Crystal & Case & Theory & Remark & Result \\
\hline
clean InAs(110) & neutral Al atom on In's site, 1.57 nm² cell & r²SCAN+rVV10 & - & Bader charge of the Al atom (in the top atomic layer) 1.92 e; Bader charge of the Al atom (in the second atomic layer) 2.05 e; Bader charge of the Al atom (in the third atomic layer) 2.06 e; Bader charge of the Al atom (in the fourth atomic layer) 2.07 e; Bader charge of the Al atom (in the sixth atomic layer) 2.07 e \\
fluorinated (0001)-oriented alpha-phase Al$_2$O$_3$, fluorine areal density 10.2×10¹⁴ cm⁻² & top Al atom (originally bonded to 3 F and 3 O) carrying 2 OiPr (the surface has 2 F fewer), surface: rebuilt, cell area: 1.37 nm² & r²SCAN+rVV10 & the surface has many rebuilt forms, and lower ones may exist & Bader charge of the Al atom 2.60 e; total Bader charge of the ligands -1.65 e; outward displacement of the Al atom 0.08 Å; length of the Al atom's shortest bond to the surface 1.75 Å; number of the Al atom's remaining bonds to the surface 4 \\